Computed values

DFT (r2SCAN) run on MgGa2 [P-62m] finished: formation energy from the elements = -0.12 eV per atom [expt.: MgGa2 (phase not stated): formation enthalpy -34.2 kJ/mol (referred to solid Mg and solid Ga)]
DFT (r2SCAN) run on niobium oxide dibromide [#5] finished: magnetic moment = 0.00 Bohr magnetons per atom